DFT results

Within r2SCAN+rVV10, AgAl3As2Te2 [P-4m2] is found to have an energy of formation of -0.47 eV per atom.
SeSi2 [Cmcm] was studied in PBEsol, where its energy of formation equals -0.15 eV per atom.